- orthorhombic Zr₃SeS₅ (space group Pmn2₁): r²SCAN, of the electrons alone, at long wavelengths linear birefringence 0.664, optical index n 3.019
- trigonal Sr₂TiTa₂WO₁₂ (space group P3): HSE06, of the electrons alone, at long wavelengths linear birefringence 0.301, optical index n 1.917
- orthorhombic LiCaBr₃Cl₂ (space group Pnma): HSEsol, of the electrons alone, at long wavelengths linear birefringence 1.007, optical index n 2.016
- monoclinic CdAlSiAs₃ (space group Cc): HSEsol, of the electrons alone, at long wavelengths linear birefringence 0.097, optical index n 3.102